Calculated properties

layered hexagonal (held flat) GaN with In on 25% of the cation sites, stress-free, one quasi-random Ga36In12N48 cell by r2SCAN+rVV10 -> volume per cation site 24.04 Å³, c/a ratio 1.409